Simulation summary

When a-Sc$_{0.9}$Sr$_{0.1}$O$_{1.45}$ deposited on 4H-SiC is calculated with r2SCAN with hybrid band edges (remark: a learned potential made the glass; this method failed a lab check: barrier for electrons), the electron barrier from 4H-SiC into Sc$_{0.9}$Sr$_{0.1}$O$_{1.45}$ is 0.581 eV.

When the GaAs(110)/ReB$_2$ interface is calculated with r2SCAN with HSE06 band edges (remark: this method failed its lab check), the n-type barrier height is 0.45 eV and the p-type barrier height is 0.78 eV.

We ran r2SCAN+rVV10 on Be(0001) on Ta-ended Ta2N(0001) (ε-Fe2N structure) and found that its interfacial separation is 1.91 Å.

When the c-BN(110)/NbO interface is calculated with r²SCAN, the specific interfacial energy is 1.15 J m-2.

We ran r2SCAN+rVV10 on the interface between Pt(001) and TiB(210) (remark: this method failed its lab check) and found that its work of separation is 5.52 J m-2, its min(W$_{sep}$, 2γ_metal) is 5.00 J m-2 and its Young contact angle θ$_Y$ is 0 degrees.

When a cubic ZrO$_2$(111)/Sb$_2$Te$_3$(0001) stack is calculated with r2SCAN+rVV10, the work of separation is 0.37 J m-2, the minimum interfacial distance is 2.95 Å and the interface dipole is 0.23 eV.

When P substituting for Si at the C49-TiSi$_2$(010)/Si(001) interface (areal density 0.84 × 10¹⁴ cm⁻²) is calculated with r²SCAN (remark: an idealized interface; this method failed its lab check), the dopant-induced shift of the electron Schottky barrier is 0.05 eV.

When a Hf$_2$Si(001)/AlP(110) stack is calculated with r2SCAN+rVV10, the minimum interfacial distance is 2.52 Å and the interface dipole is -0.52 eV.

We ran r2SCAN+rVV10 with HSE06 band edges on I41/a SrAu2O4(100) on Pmn21 Cu2HgSiS4(110) and found that its hole barrier from SrAu$_2$O$_4$ into Cu$_2$HgSiS$_4$ is -1.07 eV and its electron barrier from Cu$_2$HgSiS$_4$ into SrAu$_2$O$_4$ is 0.42 eV.

We ran r²SCAN on a crystalline TaWN$_2$/a-HfSiO$_4$ gate stack, interfacial oxygen 4.5 nm⁻² (remark: a learned potential made the glass) and found that its workfunction of the detached gate metal is 5.599 eV.

We ran HSE06 on the cubic CdS(100)/InGaP$_2$(001) [zincblende (100)] heterojunction, fit 4 (remark: not checked against measurements) and found that its hole barrier from CdS into InGaP$_2$ is -0.77 eV and its electron barrier from InGaP$_2$ into CdS is -0.46 eV.

When the ZnSe(110)/TiSi$_2$ interface is calculated with r2SCAN with HSE06 band edges (remark: this method failed a lab check: a barrier's change between two contacts on one III–V crystal; this method failed a lab check: a barrier's change between two nitrides or other such compounds on Si or Ge), the n-type barrier height is 0.90 eV and the p-type barrier height is 1.39 eV.